## Al3Ga5As8 in P-4m2, #115, Te_As (next to 1 Al and 3 Ga), 1 of 32 replaced
HSE results
remark: doubtful
ΔE_sub: 1.20 eV

## SnGe in P-1, In substituting for Sn (site 2 of 3), 1 in 12
GGA-PBEsol results
ΔE_sub: 0.33 eV